Simulation summary

RPBE//rev-vdW-DF2 run on F–P bond cleavage in adsorbed PF on Rh(100), leaving F* and P* finished: activation energy (Ea) relative to the adsorbed reactant state = 1.42 eV
r2SCAN+rVV10//rev-vdW-DF2 run on reaction Ru(acac)3* → Ru(CH3C(O)CHC(CH2)O)(acac)2* + H* on Ru(10-15) predosed with 5.9 CO per nm², 1.69 nm² cell, acac: acetylacetonate (remark: the same calculation in rev-vdW-DF2 missed its lab check on clean surfaces' barriers) finished: activation energy (Ea) relative to the adsorbed reactant state = 0.00 eV, change in transition-state energy from the clean surface, with both energies relative to the gas = 0.79 eV
rev-vdW-DF2 run on CHCO* → CH* + CO* on Ir(100) (remark: this method missed its lab check) finished: activation energy (Ea) relative to the adsorbed reactant state = 0.50 eV